With r2SCAN, we obtain for Tc$_5$Sr$_4$O$_{15}$ [R-3m] a computed E$_{gap}$ of 0.00 eV.
With HSE06, we obtain for FeCu$_5$O$_4$ [I-4m2] a computed E$_{gap}$ of 2.34 eV.
With r2SCAN, we obtain for InV$_3$ [Cmcm] a computed E$_{gap}$ of 0.00 eV. Experimentally, InV3 (phase not stated) has a band gap of 0 eV (a metal, no gap).
With r2SCAN, we obtain for Ga$_3$LuO$_6$ [Pna2$_1$] a computed E$_{gap}$ of 3.17 eV.
With r2SCAN+rVV10, we obtain for ScZn$_3$AgSe$_5$ [Pm] a computed E$_{gap}$ of 0.00 eV.
Calculations on SrAl2S4 [I-4] with r2SCAN yield a computed E$_{gap}$ of 4.56 eV.
Calculations on NbGdSiN$_4$ [Pna2$_1$] with r2SCAN yield a computed E$_{gap}$ of 2.50 eV.
With r2SCAN, we obtain for WIrAg$_2$O$_6$ [Cmmm] a computed E$_{gap}$ of 0.00 eV.
Calculations on barium vanadium sulfide [Cmcm] with r2SCAN+rVV10 yield a computed E$_{gap}$ of 0.87 eV.
With r2SCAN+rVV10, we obtain for B$_7$Se$_3$ [C2/m] a computed E$_{gap}$ of 0.00 eV.
Calculations on KCu2H3S2O10 [C2/m] with HSE06 yield a computed E$_{gap}$ of 4.17 eV.
With HSE06, we obtain for Pb$_4$Sr$_{12}$Po$_3$Te$_{13}$ [R-3m] a computed E$_{gap}$ of 1.10 eV.